| compound | symmetry | system | functional | remark | result | experiment |
|---|---|---|---|---|---|---|
| GaIn3Se3S | - | 2D slab, biaxially strained in plane by +0.75% | r²SCAN | doubtful | hole effective mass mh* harmonically averaged over directions 3.057 m_0 | - |
| In2SeS | Pmn21 | -0.8% biaxial strain in the (001) plane | PBE | - | hole effective mass mh* harmonically averaged over directions 0.624 m_0; E_strain 0.457 meV per atom; average in-plane stress (σxx + σyy)/2 (tensile > 0) -0.315 GPa | - |
| Tl2As2SnS6 | P-3 | +2.4% biaxial strain in the (0001) plane | r²SCAN | doubtful | hole effective mass mh* harmonically averaged over directions 0.763 m_0 | - |
| TaSbO5 | I4mm | - | LDA | doubtful | hole effective mass mh* harmonically averaged over directions 1.452 m_0 | - |
| Ag3NaI4 | P-43m | +1.5% biaxial strain parallel to (001) | r²SCAN | - | hole effective mass mh* harmonically averaged over directions 0.634 m_0 | - |
| Zn2SeTe | P3m1 | - | PBE | - | hole effective mass mh* harmonically averaged over directions 0.196 m_0 | - |
| Ge5SiN8 | R-3m | uniaxially strained by -3.6% along [1-100] | rSCAN | doubtful | hole effective mass mh* harmonically averaged over directions 0.794 m_0 | - |
| pyrite-type SnO2 | - | - | PBE | doubtful | hole effective mass mh* harmonically averaged over directions 2.759 m_0 | - |
| GeSiC2 | P-4m2 | -1.5% biaxial strain in the (001) plane | GFN1-xTB (tight binding) | - | hole effective mass mh* harmonically averaged over directions 0.669 m_0; E_strain 5.462 meV per atom; average in-plane stress (σxx + σyy)/2 (tensile > 0) -5.004 GPa | - |
| HfSiC2 | P3m1 | +2% uniaxial strain along [0001] | r²SCAN | - | hole effective mass mh* harmonically averaged over directions 0.689 m_0; E_strain 2.974 meV per atom; uniaxial tensile stress (negative in compression) 3.861 GPa | - |
| TiZrSr2O6 | Fm-3m | -2% biaxial strain parallel to (111) | PBEsol | - | hole effective mass mh* harmonically averaged over directions 1.220 m_0; E_strain 10.69 meV per atom; average in-plane stress (σxx + σyy)/2 (tensile > 0) -6.495 GPa | - |
| ZnTe2O5 | Pbcn | - | PBEsol | - | hole effective mass mh* harmonically averaged over directions 0.664 m_0; Hill-averaged shear modulus GH 31.28 GPa; E_VRH 81.36 GPa; Poisson's ratio (Hill) 0.300; vL (polycrystal) 4.368 km/s | - |
| ZrHfGeSiO8 | I-4 | ε = +2.25% along [100], all other strain components zero | PBE | - | hole effective mass mh* harmonically averaged over directions 1.450 m_0; uniaxial tensile stress (negative in compression) 8.522 GPa | - |
| K2PtF6 | P-3m1 | - | r²SCAN | doubtful | hole effective mass mh* harmonically averaged over directions 4.695 m_0 | - |
| SnSi2O6 | C222 | - | PBE | doubtful | hole effective mass mh* harmonically averaged over directions 2.026 m_0 | - |
| Si clathrate VIII | - | at a pressure of 1.5 GPa | GLLB-SC | - | hole effective mass mh* harmonically averaged over directions 0.430 m_0 | Si (Fd-3m) at ambient pressure: hole mass 0.55 m_e |
| SnK5As3 | P21/c | -0.5% biaxial strain parallel to (001) | mBJ | doubtful | hole effective mass mh* harmonically averaged over directions 1.078 m_0 | - |
| Zn5Mg3O8 | Imm2 | +0.75% biaxial strain parallel to (010) | PBE | - | hole effective mass mh* harmonically averaged over directions 0.883 m_0; E_strain 0.823 meV per atom; average in-plane stress (σxx + σyy)/2 (tensile > 0) 1.487 GPa | - |
| Al2SeS | R3m | - | PBE+D3(BJ) | - | hole effective mass mh* harmonically averaged over directions 0.510 m_0 | - |
| AlGa2P3 | P3m1 | - | PBE+D3(BJ) | - | hole effective mass mh* harmonically averaged over directions 0.263 m_0 | - |
| ZrHfO4 | Pmmn | +1.5% biaxial strain parallel to (001) | r²SCAN | doubtful | hole effective mass mh* harmonically averaged over directions 1.427 m_0 | - |
| MgAlInO4 | R3m | [11-20], [0001] shear strain component = +4.5% | PBE | doubtful | hole effective mass mh* harmonically averaged over directions 2.189 m_0 | - |
| Sn3BaO4 | Cm | - | r²SCAN+rVV10 | - | hole effective mass mh* harmonically averaged over directions 1.209 m_0 | - |
| HFeO2 | P-1 | at 4 GPa | LDA | - | hole effective mass mh* harmonically averaged over directions 1.327 m_0; largest atomic spin magnetic moment 3.808 μB | HFeO2 (goethite, Pnma) at ambient pressure: ordered moment 3.8 μB (for Fe) |
| tetragonal ZrO2 | - | ε = +1% along [001], all other strain components zero | PBE | doubtful | hole effective mass mh* harmonically averaged over directions 1.311 m_0 | - |
| NbTaLi2O6 | R3 | at a pressure of 10 GPa | PBE | - | hole effective mass mh* harmonically averaged over directions 1.671 m_0 | - |
| Ti2CaSrO6 | Imm2 | - | PBEsol | - | hole effective mass mh* harmonically averaged over directions 1.782 m_0 | - |
| Ga2PBr | R3m | - | PBEsol+D3 | - | hole effective mass mh* harmonically averaged over directions 0.483 m_0 | - |
| Sc2Bi2Se3Te3 | Cm | - | LDA | doubtful | hole effective mass mh* harmonically averaged over directions 0.217 m_0 | - |
| B7N2P3As2 | Imm2 | - | PBE | doubtful: the gap is so narrow that the bands may be inverted | hole effective mass mh* harmonically averaged over directions 0.307 m_0 | - |
| CdSiO3 | R32 | - | PBE | doubtful | hole effective mass mh* harmonically averaged over directions 1.335 m_0 | - |
| CdMgCa2N2I2 | Cmm2 | - | MS2 | doubtful | hole effective mass mh* harmonically averaged over directions 2.177 m_0 | - |